According to RPBE on rescaled r2SCAN geometries, an excess bromine atom in a-Ti₃₅Si₂₂N₄₃ (in one cell, at the most stable site, with nearby atoms Ti 2.57, Ti 2.61, Ti 2.70, Ti 2.73, N 2.76, Ti 2.87, N 2.92 Å away, without zero-point energy) (remark: not checked against measurements; the glass itself settled at a site, which makes this unsure; a most stable site has a host atom moved to another place, and a lower one may have been missed; a learned potential made the glass) has a ΔE_sol per atom from Br₂(g) at the lowest-energy site of 0.12 eV.
According to r2SCAN molecular dynamics, the recoil ejection of TiO4 from the surface of O-modified TiN(100) (8.4 O nm⁻² added to the bare surface) (outward-normal kick to the whole TiO₄ group incl. shared ligands, 1 Ti-N and 4 O-Ti bonds to the surface, Ti 0.25 Å below the highest atom, 0.71 nm² cell, 0 K, one trajectory, 29.64 eV recoil) has a sphere-integrated magnetic moment on the TiO₄ fragment after 7.59 fs of 0.00 μ_B, a sphere-integrated magnetic moment on the TiO₄ fragment after 16.56 fs of 0.88 μ_B, a sphere-integrated magnetic moment on the TiO₄ fragment after 26.88 fs of 1.15 μ_B, a sphere-integrated magnetic moment on the TiO₄ fragment after 39.61 fs of 1.65 μ_B, a sphere-integrated magnetic moment on the TiO₄ fragment after 58.99 fs of 0.88 μ_B and a sphere-integrated magnetic moment on the TiO₄ fragment after 81.07 fs of 0.48 μ_B.
At the HSE06 level, an interstitial O defect in the near-interface region of a SiO₂/4H-SiC(112̄0) stack (amorphous SiO₂ layer, 1.0 Å away from interface 2, bonded to 2 silicon atom(s) when the charge is +2 and 2 when it is -2) (remark: one site in one model; a metastable level; its rebonding leaves an atom further out short of a bond; this method missed its lab check) shows a vertical transition level for charge -1 to -2 above the VBM of 4H-SiC of 2.32 eV, a lattice relaxation energy following the vertical -1 → -2 transition of 0.50 eV and a configuration coordinate displacement ΔQ for the -1/-2 transition of 1.5 amu^½ Å.
According to HSE06 ΔSCF on r2SCAN geometries, Ag on Ge's site in diamond-cubic Ge (Fd-3m) (at the measured lattice, charge +1, atom: Ge with 1 Ag at 2.43 Å and 3 Ge at 2.44 Å, 2.4 Å from the defect) (remark: such values missed their lab check; the ground state's spin is unsure; one k-point can split like atoms by about 0.3 eV; less sure, as charge may have moved towards the hole) has a Ge 2p XPS chemical shift relative to the defect-free host of -0.61 eV.
According to a mean-field microkinetic model on rev-vdW-DF2 (worse than guessing on published processes), the Pt(acac)2/H₂O₂ thermal ALD process for Pt on Pt(111) (doses: 10 Pa for 2 s then 100 Pa for 10 s, with 5 s purges, acac: acetylacetonate) (remark: this model missed its lab check; the model has no sink for the precursor's carbon, so any that stays limits growth; no sign that the precursor is stable; saturation is unsure, as dense layers rebuild the surface; the precursor may go on decomposing, so the real window may end far lower; the film may be impure) has an upper temperature limit of the ALD window (scanned from 50 to 400 °C) of 400 °C.
At the r2SCAN level, iodine trapped by the aluminum vacancy in RuAl (Pm3̄m, #221) (I coordination: 8 Ru + 6 Al) shows a minimum I-Ru distance of 2.58 angstrom, a minimum I-Al distance of 3.10 angstrom and a distance from I to the nearest ideal Al lattice site (vacant) of 0.00 angstrom.
At the r2SCAN on r2SCAN+rVV10 geometries level, the reaction Si-O + NH3 → Si-NH2 + H-O of one molecule with one Si-O bond in low-density amorphous SiO₂ (single site chosen for a low-energy TS and product: bond length 1.63 Å, Si under attack bound to 4 O, departing O bound to 2 Si with a bond angle of 160°) (remark: not checked against measurements; the glass is a bond-switching model) shows a pre-reactive complex energy relative to the separated reactants (free molecule and empty glass) of -0.65 eV.
At the RPBE on r2SCAN geometries level, an Pt atom occupying an Zr site in amorphous Zr₄₁Si₁₁N₄₈ (averaged over sites) (remark: not checked against measurements; a learned potential made the glass; some hops differ from the host atom's; only 1 site gave a value; sites were chosen for an easy hop of the host's atom) shows an impurity–vacancy binding energy with a neighboring V_Zr (positive values mean attraction) of -0.80 eV and a vacancy-assisted diffusion activation energy measured from the Zr self-diffusion value (difference of migration barriers, less the binding to the vacancy) of -0.80 eV.
At the RPBE//rev-vdW-DF2 level, CHCHC adsorbate on Al/Cu-terminated η2-CuAl(001) slab (axes b < c < a) (remark: the same calculation in rev-vdW-DF2 missed its lab check) shows a formation energy relative to CH₄(g) and H₂(g) of 5.32 eV.
At the r2SCAN level, an O atom (neighbours Ga at 1.89 Å (which has 4 O), Ga at 1.97 Å (4 O), Zn at 2.10 Å (4 O), In at 2.19 Å (5 O); 2.48 Å from the defect) at an O vacancy holding one H (charge -1; as H on metal; the missing O was bonded to 2 In, 1 Ga and 1 Zn; nearest metals Zn at 2.0 Å, In at 2.2 Å, In at 2.3 Å, Ga at 2.5 Å and Ga at 3.3 Å) in amorphous 4:1:1 indium-gallium-zinc oxide (remark: not checked against measurements; a learned potential made the glass; it may ionize in a larger cell; metals trap two of the electrons, and in HSE06 such forms are almost never as stable as charge +1; without the cell's charged background, about 0.2 eV higher per unit of positive charge; with the core hole its sign may differ) shows an O 1s binding energy shift without final-state effects, relative to the O average in the defect-free film of 0.86 eV and a ΔEB(O 1s, initial state) with respect to the same site in the defect-free cell of 0.34 eV.
According to r2SCAN on r2SCAN+rVV10 geometries, a C atom (bonded to 3 H and C) of intact adsorbed EtCOOH on bare Co(0001) (coverage 1.19 per nm²) has a ground-state q_Bader(C) of 0.03 e.
At the r2SCAN level, the Ir interstitial in corundum (Al₂O₃) (ground-state configuration in each charge state) (remark: not checked against measurements) shows a lowest of the three principal elastic dipole components, charge +1, Fermi level pinned to the VBM (positive = lattice dilation) of 20.1 eV, an intermediate principal component of the defect elastic dipole in charge state +1, Fermi energy at the valence-band maximum, positive for a defect that expands the host of 26.5 eV and a most positive principal value of the elastic dipole tensor for charge state +1, Fermi level pinned at the VBM (positive for an expansive defect) of 51.5 eV.
According to r2SCAN+rVV10, the reaction P=O + H2 → P(H)-OH of one molecule with one P=O bond in PSG with a 1:8 P:Si atomic ratio (modeled as Si₃₂P₄O₇₄) (at one 1.45 Å bond picked as typical, with the attacked P bonded to O at 1.45, O at 1.57, O at 1.58 and O at 1.58 Å, and the double bond's O to 1 P, at the transition state) (remark: the glass is a bond-switching model) has an atoms-in-molecules (AIM) charge on the P undergoing attack of 3.66 e, a q_Bader(double-bond O) of -1.38 e, an atoms-in-molecules (AIM) net charge of the molecule's attacking hydrogen of -0.43 e and a q_Bader(transferred H) of 0.44 e.
At the HISS level, a defect pair of C substituting for O and the O vacancy in β-Ga₂O₃ (C2/m, #12) (O sites with 4 Ga ligands, mean bond length 2.01 Å, and 3 Ga ligands, mean bond length 1.87 Å, net spin moment 1 μB when the charge is -1 and 0 μB when it is -2, metastable geometry at charge -1) (remark: one charge is never the lowest (negative U); such values missed their lab check) shows an Eem for electron capture at q = -1 (vertical, if radiative) of 0.18 eV and a vertical absorption energy for exciting an electron from the defect at charge -2 to the conduction band of 2.83 eV.
According to vdW-DF2, O₂ on the bare copper (110) surface (coverage 0.93 per nm², reacted: split into 2 × O (on Cu), 1 O-O bond opened) (remark: the same calculation in r2SCAN+rVV10 missed its lab check; other products may be lower) has a ΔE_ads, reactive, from the gas phase (exothermic < 0) of -3.72 eV.
At the harmonic transition-state theory on RPBE//rev-vdW-DF2 level, the reaction H₂O* + Cl* → HCl* + OH* on Al/Cu-terminated θ-CuAl₂(101) shows a lg(kf/s⁻¹) at 200 °C, site-normalised, unit coverages of 7.1, a lg(kf/s⁻¹) at 300 °C, site-normalised, unit coverages of 8.1, a lg(kf/s⁻¹) at 400 °C, site-normalised, unit coverages of 8.8 and a log10 of the site-normalized backward rate constant in s⁻¹ at unit coverages, 300 °C of 11.8.
According to r2SCAN+rVV10, the etch step *Ga + *OH + HF(g) + NH3(g) → *Ga-F + H2O(g) + NH3(g) (HF turning OH into H2O, with NH3 as the proton's relay) on (101̄0) surface of GaN with one OH bonded to each outermost gallium atom and one H to each outermost nitrogen atom (0.99 nm² surface cell) has a vacuum-referenced highest occupied eigenvalue of the slab prior to the step of -6.52 eV, a pre-reaction lowest unoccupied energy level of the slab with respect to vacuum of -3.64 eV, a highest occupied energy level of the slab relative to vacuum after the reaction step and removal of any gaseous product of -6.80 eV and a lowest unoccupied energy level of the slab relative to vacuum after the reaction step and removal of any gaseous product of -3.91 eV.
At the RPBE//rev-vdW-DF2 level, the reaction SiH3CH3* → CH3* + SiH3* on Ni-terminated δ-Ni2Si(100) (axes b < a < c) precovered with 13.4 Si per nm² (surface cell area 1.05 nm²) (remark: the surface itself rearranges) shows a transition-state energy relative to the separately adsorbed products of 3.03 eV and a transition-state energy referenced to the vapor-phase reactant of 1.89 eV.
According to ωB97M-V/SMD//B3LYP-D4 with no outer waters, Mn(C₂H₇NO)₂(H₂O)₂²⁺ (aq) (distorted octahedral, sextet, ligand bound by 2 alcohol OH and 2 amine N, protonated at coordinated alcohol O ×2; ligand, in any protonation state: ethanolamine) has a highest occupied orbital eigenvalue εH of -8.884 eV, an E_LUMO (possibly a diffuse state) of 0.515 eV, a Gibbs energy of solvation in a continuum solvent of -787.6 kJ mol⁻¹ and a total dipole moment (COM origin) of 4.93 D.
According to HSE06, Al on Si's site next to P on Si's site in Si2N2O (Cmc21) (charge -1, spin 1/2, about C1 symmetry, nucleus: N with 2 Si at 1.69 to 1.70 Å and 1 P at 1.89 Å, 1.89 Å from the atom with the most spin) (remark: this charge is never the stable one) has a ¹⁴N isotropic hyperfine coupling constant of 95.2 MHz, a ¹⁴N dipolar HFCC A_dip (A∥ = A_iso + 2A_dip) of 10.2 MHz, a ¹⁴N NQCC of -2.46 MHz, an asymmetry parameter η of 0.58, a site spin magnetisation (Voronoi-cell integration) of 0.224 electrons and a spin-up minus spin-down s occupation in the atom's PAW sphere of 0.032 electrons.
At the HSE06 ΔSCF level, an added O atom (bonded to 1 O at 1.45 Å, 1 Ga at 1.87 Å and 1 In at 2.29 Å; 5.3 Å into the amorphous InGaZnO4 from the interface) at interstitial O (charge 0; 5.3 Å into the amorphous InGaZnO4 from the interface) in a stack of a-Al₂O₃/a-InGaZnO₄ stack (remark: atoms' shifts narrowly missed their lab check; one small model of the interface; includes a wider rearrangement of the stack) shows an oxygen 1s binding energy minus its average over the interior of the amorphous InGaZnO₄ lacking the defect of 1.74 eV.
According to optB88-vdW//rev-vdW-DF2, SiHI2 adsorbed on Si-terminated TaSi2(10-12) precovered with 3.9 N(CH3)2 per nm² (1.53 nm² cell) (remark: the same calculation in rev-vdW-DF2 missed its lab check on clean surfaces; the layer rearranges into a higher form than its reference, and a lower one may exist) has a ΔE_form with HI, SiH₄ and H₂ gases as the energy reference of -1.53 eV.
According to r2SCAN+rVV10, interstitial H near the interface of amorphous Al2O3 on SnO(001) (z = 4.9 Å into a-Al₂O₃ (z = 0 at interface 2), nearest bonded atoms 1 O at q = +1 and 2 Al at q = -1) (remark: one site in one model; one charge is only metastable; its depth differs with its charge; the same calculation in HSE06 missed its lab check) has a (+1/-1) charge transition level above the VBM of SnO of 0.10 eV and a (0/-1) charge transition level above the VBM of SnO of -1.10 eV.
According to r2SCAN+rVV10, the etch reaction GaF3(s) + 3 iPrOH(g) → Ga(OiPr)3(g) + 3 HF(g) of bulk GaF3 (R-3c) has a net reaction energy per atom removed of 3.59 eV.
According to PBEsol on r2SCAN geometries, an added Ga atom in a-HfO₂ (+3 charge state, average over supercells) (remark: not checked against measurements; a learned potential made the glass; may be too low, as a lower state was found; a lower path may be missing; a saddle is unconfirmed) has a migration barrier over 10 Å from the lowest-energy site of 3.48 eV.
According to r2SCAN-D4//ωB97X-D3(BJ), the gas-phase dissociative ionization e⁻ + Y(OH)(OiPr)2 → Y(OH)(OiPr)⁺ + OiPr + 2 e⁻ (remark: not checked against measurements) has a thermodynamic threshold (T = 0 K) of 10.02 eV.
At the RPBE ΔSCF on r2SCAN+rVV10 geometries level, a surface Pd atom (bonded to 9 Pd, and to Ru of the adsorbate; 0.1 Å above the adsorbate-free surface's top heavy atom; one of 2 alike) beside intact adsorbed Ru(EtCp)2 on adsorbate-free Pd(111) (surface coverage 0.95 nm⁻²) (remark: its lab check passed, but had no case like this; partly dissociated, with a bond stretched by over 18%) shows a BE(Pd 3d5/2) relative to the Fermi edge with single-line experimental calibration of 335.10 eV and a ΔEB(Pd 3d5/2) relative to the substrate line of 0.01 eV.
According to TASK, Ga on Si's site near the interface of Si3N4 on the polar faces of GaN (2.6 Å into the amorphous Si3N4 from interface 1, the Ga face, (0001), of GaN against Si3N4, at a site bonded to 4 N) (remark: one site in one model; one charge is only metastable; the glass itself may hold the carrier; the defect moves or rebonds away from this site; the same calculation in HSE06 missed its lab check) has a (0/-1) charge transition level above the VBM of GaN of 0.36 eV.
At the r2SCAN+rVV10 level, a free-standing (0001) film of 6 cation layers cut from hexagonal (P-3m1) La2O3 (indexed on a 3.9 × 3.9 × 6.1 Å cell, 2×2 cell, bare, doped with 1 Hf for La and 1 N for O per 53 Å² cell, dopants in the middle layers) (remark: not checked against measurements) shows an avg. effective CN of Hf of 3.9, an average Hf–ligand distance in the first coordination shell of 2.009 angstrom, an average Bader charge of Hf of 2.36 e, a mean count of cations coordinating N of 4, an average N–ligand distance in the first coordination shell of 2.290 angstrom and an average Bader charge of N of -1.67 e.
According to r2SCAN, LiF (Fm-3m) (in shear on (001) along [110], other stresses relaxed) has a stored elastic energy under 1.4% shear deformation of 0.4 meV atom⁻¹, a stored elastic energy under 3.5% shear deformation of 2.1 meV atom⁻¹, a stored elastic energy under 7% shear deformation of 8.1 meV atom⁻¹, a stored elastic energy under 10.5% shear deformation of 18.0 meV atom⁻¹, a stored elastic energy under 14% shear deformation of 31.3 meV atom⁻¹ and a stored elastic energy under 17.5% shear deformation of 47.4 meV atom⁻¹.
At the harmonic transition-state theory on RPBE//rev-vdW-DF2 level, hydrogen loss from adsorbed CH₃CH₂I (CH₃CH₂I* → CH₂CH₂I* + H*) on the Rh(111) slab carrying 1.9 preadsorbed C5H4Me groups per nm² (surface cell area 1.57 nm²) (remark: only an estimate, as no saddle converged; may be too fast, as any rise to the separated fragments isn't counted; a reactant or product has no intact minimum; further bonds break past the saddle; the reactant is unbound in this method, so this means little) shows a log10 of the forward rate constant in s⁻¹ at 200 °C of 0.0, a log10 of the forward rate constant in s⁻¹ at 300 °C of 2.2 and a log10 of the forward rate constant in s⁻¹ at 400 °C of 3.7.
At the RPBE level, the bcc Mo Σ19 (116)[11̄0] symmetric tilt grain boundary containing Pt (0.61 nm² per solute atom) (remark: only its sign in r2SCAN was checked against measurements) shows a Rice-Wang change in work of separation per solute atom, solute at its most stable site on either fracture surface (negative if embrittling) of -0.43 eV.